Computed values

We ran r²SCAN on low-density amorphous InGaZnO4 (mass density 4.75 g/cm³) containing an H_i defect (site-averaged value) (remark: a learned potential made the glass; not checked against measurements; in r2SCAN it would probably ionise first at some sites) and found that its lowest barrier for a single H hop between metal atoms, charge state -1 is 0.69 eV.
When Al(ads) on Al3Ta(110) with Al termination (slab area 1.4 × 10⁻¹⁴ cm² per cell) is calculated with rev-vdW-DF2 (remark: not checked against measurements; lies above a mixture of thinner and denser layers in rev-vdW-DF2), the mean formation energy per adsorbate at 2.2 per nm², against Al(s) is 0.21 eV, the mean formation energy per adsorbate at 4.3 per nm², against Al(s) is 0.14 eV, the mean formation energy per adsorbate at 6.5 per nm², against Al(s) is 0.11 eV, the mean formation energy per adsorbate at 8.6 per nm², against Al(s) is 0.07 eV, the mean formation energy per adsorbate at 10.8 per nm², against Al(s) is 0.07 eV and the mean formation energy per adsorbate at 12.9 per nm², against Al(s) is 0.05 eV.